| Compound | Functional | Remark | Result |
|---|---|---|---|
| Ta2O5-BaO-SrO glass (43.5 mol% BaO and 11.6 mol% SrO, balance Ta2O5) | DFT-r2SCAN | a learned potential made the glass | static relative permittivity 15.5 |
| amorphous H48Si42C10 at 1.973 g/cm³ | r²SCAN+rVV10 | a learned potential made the glass | Young's modulus 72.1 GPa; mean number of nearest neighbours 4.00; mean nearest-neighbour bond distance 2.284 angstrom; formation energy 0.0829 eV per atom; mean normal stress (positive in compression) 5.2 GPa |
| HfO2-SiO2-Al2O3 glass (34.9 mol% SiO2 and 16.3 mol% Al2O3, balance HfO2) | DFT-r2SCAN | a learned potential made the glass | static relative permittivity 10.5 |
| TiO2-La2O3 glass (29.9 mol% La2O3, balance TiO2) | r²SCAN+rVV10 | a learned potential made the glass | mass density 5.197 g/cm3; Young's modulus 104 GPa; average cation coordination number 6.43; mean nearest-neighbour bond distance 2.253 angstrom; formation energy -3.59 eV per atom |
| SnO2-Al2O3-SiO2 glass (17.7 mol% SiO2 and 10.5 mol% Al2O3, balance SnO2) | r²SCAN+rVV10 | a learned potential made the glass | mass density 5.338 g/cm3; Young's modulus 114 GPa; average cation coordination number 5.32; mean nearest-neighbour bond distance 1.971 angstrom; formation energy -2.14 eV per atom |
| Se42.9Ge31Te15.1Sb11 glass | a learned potential | - | mass density 4.843 g/cm3; number density of atoms 32.75 atoms/nm³; mean number of nearest neighbours per atom 2.827 |
| Se65Ge35 glass | r²SCAN+D3 | a learned potential made the glass | calculated gap without tail states 1.61 eV |
| Hf0.71La0.17Al0.12OxNy glass (N/(N+O) = 0.4) | r²SCAN with HSE06's shift | a learned potential made the glass | calculated optical band gap E_g from the Tauc plot 3.66 eV; n at 633 nm 2.318 |
| Sc2O3/Y2O3-doped ZrO2 glass (18 mol% Sc2O3 and 6.2 mol% Y2O3) | r²SCAN+rVV10 | a learned potential made the glass | mass density 5.048 g/cm3; Young's modulus 141 GPa; average cation coordination number 6.38; mean nearest-neighbour bond distance 2.147 angstrom; formation energy -3.73 eV per atom |
| amorphous Si15Se85 | a learned potential | - | mass density 3.644 g/cm3; number density of atoms 30.76 atoms/nm³; mean number of nearest neighbours per atom 2.301 |
| amorphous In49Sn39Zr12 oxide | r²SCAN+rVV10 | a learned potential made the glass | mass density 6.604 g/cm3; Young's modulus 118 GPa; average cation coordination number 5.84; mean nearest-neighbour bond distance 2.119 angstrom; formation energy -2.00 eV per atom |
| Se64Sb17Te10Ge9 glass | r²SCAN with HSE06's shift | a learned potential made the glass | n at 1550 nm 3.104 |
| S49.4Ge25Ga14Se11.6 glass | r²SCAN+D3 | a learned potential made the glass | formation energy -0.400 eV per atom |
| Se62Ga27Ge11 glass | DFT-r2SCAN | a learned potential made the glass | static relative permittivity 10.6 |
| amorphous Ge23Sb18Si18Se41 | r²SCAN with HSE06's shift | a learned potential made the glass; this method failed a lab check: Tauc gap, between like materials | calculated optical band gap E_g from the Tauc plot 0.869 eV |
| HfO2-ZrO2-SrO glass (34 mol% ZrO2 and 11 mol% SrO, balance HfO2) | r²SCAN+rVV10 | a learned potential made the glass | mass density 7.573 g/cm3; Young's modulus 135 GPa; average cation coordination number 6.57; mean nearest-neighbour bond distance 2.182 angstrom; formation energy -3.68 eV per atom |
| La2O3-TiO2-Ta2O5 glass (30.3 mol% La2O3 and 21.2 mol% Ta2O5, balance TiO2) | DFT-r2SCAN | a learned potential made the glass | static relative permittivity 22.1 |
| La2O3-HfO2-ZrO2 glass (39.7 mol% HfO2 and 7.6 mol% ZrO2, balance La2O3) | r²SCAN+rVV10 | a learned potential made the glass | mass density 6.964 g/cm3; Young's modulus 98.4 GPa; average cation coordination number 6.51; mean nearest-neighbour bond distance 2.365 angstrom; formation energy -3.74 eV per atom |
| HfO2-La2O3-Al2O3-BaO glass (21.5 mol% La2O3, 17.4 mol% Al2O3 and 9.7 mol% BaO, balance HfO2) | r²SCAN+rVV10 | a learned potential made the glass | mass density 6.768 g/cm3; Young's modulus 103 GPa; average cation coordination number 6.10; mean nearest-neighbour bond distance 2.256 angstrom; formation energy -3.60 eV per atom |
| Te42Sb25Ge23Se10 glass | r²SCAN+rVV10 | a learned potential made the glass | mass density 5.626 g/cm3; Young's modulus 24.6 GPa; mean number of nearest neighbours 2.84; mean nearest-neighbour bond distance 2.777 angstrom; formation energy 0.00322 eV per atom |
| Al2O3-HfO2-ZrO2 glass (34.4 mol% ZrO2 and 22.7 mol% Al2O3, balance HfO2) | r²SCAN+rVV10 | a learned potential made the glass | mass density 6.320 g/cm3; Young's modulus 143 GPa; average cation coordination number 5.75; mean nearest-neighbour bond distance 2.025 angstrom; formation energy -3.52 eV per atom |
| Se88Si12 glass | r²SCAN+rVV10 | a learned potential made the glass | mass density 3.896 g/cm3; Young's modulus 11.6 GPa; mean number of nearest neighbours 2.24; mean nearest-neighbour bond distance 2.331 angstrom; formation energy -0.0816 eV per atom |
| Te53Si27As20 glass | DFT-r2SCAN | a learned potential made the glass | static relative permittivity 12.6 |
| Si0.21B0.27C0.52 glass (2.628 g/cc) | r²SCAN+rVV10 | a learned potential made the glass | Young's modulus 297 GPa; mean nearest-neighbour bond distance 1.745 angstrom; formation energy 0.277 eV per atom; mean normal stress (positive in compression) -4.6 GPa |